In6Se5S [Cm]
functional: r2SCAN+D4
remark: doubtful: it includes the strain energy of another functional's geometry
heat of formation: -0.68 eV per atom

CoAg2NiAl4 [I4mm]
functional: r2SCAN+rVV10
remark: doubtful: it includes the strain energy of another functional's geometry
heat of formation: -0.20 eV per atom

Zr6Os6FeGa16 [Fm-3m]
functional: PBE
heat of formation: -0.33 eV per atom

CrKRb2O3 [P2_1/c, no. 14]
functional: PBE+U
heat of formation: -1.71 eV per atom